Formula & Case & Method & Remark & I_IR per cell (E ⊥ surface) [km/mol] \\
\hline
hydroxylated α-cristobalite SiO₂(101) (single silanols, 4.9 OH/nm²) & band of the antisymmetric B-O stretch of OH bonded to B (one mode per cell) at the reacting site before the step B-O-H* + HfCl4 → B-O-HfCl3* + HCl (earlier: BCl3 binds at O-H and loses Cl as HCl, then H2O replaces the grafted group's Cl with OH, releasing HCl (twice)), in-plane cell area of 1.6 nm² & r2SCAN+rVV10 & not checked against measurements & 9.9 \\
bare (0001)-oriented Ru & band of the C-H stretch of CH3 bonded to N (the 4th highest in wavenumber of 5 such; 2 modes per cell) at the reacting site after the step Hf(NMe2)4 → Hf(NMe2)3* + NMe2*, in-plane cell area of 1.0 nm² & r2SCAN+rVV10 & not checked against measurements; the product may have lower forms & 0.2 \\
Si₃N₄ (amorphous, surface NH₂: 4.3 nm⁻², surface NH: 4.3 nm⁻²) & band of the antisymmetric Si-N stretch of N bonded to Hf and three Si (the higher in wavenumber of 2 such; 2 modes per cell) at the reacting site after the step N-H* + HfCl4 → N-HfCl3* + HCl, in-plane cell area of 1.2 nm² & rev-vdW-DF2 & not checked against measurements; one small patch, and a learned potential made the glass; the product may have lower forms & 5.8 \\
Si(100)-(2×1) with the dangling bond of each dimer atom saturated by H & band of the rock of CH3 bonded to C (mixed with the C-C stretch of CH3 bonded to C; rock of CH2 bonded to C and N; the higher in wavenumber of 2 such; 7 modes per cell) at the reacting site after the step Si-H* + Hf(NEt2)4 → Si-Hf(NEt2)3* + HNEt2, in-plane cell area of 1.2 nm² & rev-vdW-DF2 & not checked against measurements; the product may have lower forms & 7.2 \\